Task: estimate the DFT-PBE result for a neutral missing phosphorus atom (next to 3 Al and 1 In) in In2GaAlP4 in #156 (calculated in a cell of 32 atoms) (remark: doubtful: the moment doesn't fit the electron count, so bands are partly filled on this k-mesh).
Answer: theoretical gap between filled and empty levels 0.000 eV

Q: What does DFT-PBEsol give for a 2D form of Hf4S3Te4Se?
A: The work function is 4.97 eV.

Q: What does DFT-PBEsol give for iodine on the selenium site (8-fold site) in Cu3Se2 in #35 (1 of 12 replaced)?
A: The density of states within about 0.4 eV of the Fermi level is 0.448 states/eV per atom.

Task: estimate the DFT (LDA) result for a Ga2AlAs2Sb(11-20) slab in #156 (slab thickness = 8.2 Å).
Answer: theoretical band gap 0.87 eV

Task: estimate the rev-vdW-DF2 result for a 2D form of CrOCl in #59 (2 layers thick).
Answer: cleavage energy 0.23 J/m²

Q: What does DFT-PBEsol give for Cu3In2AlO6 in #12?
A: The theoretical widest gap near the Fermi level is 0.652 eV and the theoretical gap between filled and empty levels is 0.652 eV.

Q: What does DFT-PBE give for YScInN3 in #107?
A: The bulk modulus is 167 GPa.

Q: What does PET-OMat-S (machine-learned potential) give for In6As2SbP3 in Cm?
A: The bulk modulus is 45 GPa.